Simulation summary

Q: What does DD-RSH-CAM give for molybdenum in an interstitial position (Moᵢ) in ordered In₀.₅Al₀.₅P (#115) (remark: a lower state may be missing; this method missed its lab check)?
A: The lowest value of q among the stable charge states is 0.00 e.